Simulation summary

r2SCAN+rVV10 gives ZrO2 (polar orthorhombic Pca2₁) doped with Sc on 12.5% of the cation sublattice and charge-balanced by vacancies on 3.12% of O sites (σ = 0, Zr28Sc4O62 SQS (one configuration), monodomain, direction 1 = longest axis, direction 3 = +P defined from the fluorite structure) (remark: not checked against measurements; the polar phase is strongly distorted) a piezoelectric modulus e31 of 1.83 C m⁻², a piezoelectric modulus e32 of -1.68 C m⁻², a piezoelectric modulus e15 of 0.11 C m⁻² and a piezoelectric modulus e24 of 0.92 C m⁻².

r2SCAN meta-GGA predicts that polar orthorhombic (Pca21) Hf0.5Zr0.5O2 with Sm on 12.5% of the cation sites and compensating vacancies on 3.12% of the O sites (stress-free, one quasi-random Hf14Zr14Sm4O62 cell, single domain, axis 1 the long one and 3 along the polarization as counted from fluorite) (remark: not checked against measurements; the polar phase is strongly distorted) has a piezoelectric modulus e31 of -0.15 C m⁻², a piezoelectric modulus e32 of -0.53 C m⁻², a piezoelectric modulus e15 of 0.19 C m⁻² and a piezoelectric modulus e24 of 0.79 C m⁻².

DFT-LDA gives wurtzite GaN co-doped with Li (8.33% of cation sites) and P (8.33% of cation sites) (unstressed single-domain crystal, disorder represented by a single Ga40Li4P4N48 quasirandom cell) (remark: not checked against measurements) a piezoelectric modulus e31 of -0.47 C m⁻², a piezoelectric modulus e15 of -0.28 C m⁻² and an e31,eff of a substrate-clamped thin film of -0.62 C m⁻².

DFT-LDA predicts that columnar-ordered Sc-substituted wurtzite AlN (Sc on 50% of cation sites, filled columns parallel to the c axis) (single-domain configuration, supercell of Al24Sc24N48, σij = 0 for all components) has a piezoelectric modulus e31 of -1.10 C m⁻², a piezoelectric modulus e15 of -0.09 C m⁻² and an e31,eff of a substrate-clamped thin film of -7.38 C m⁻².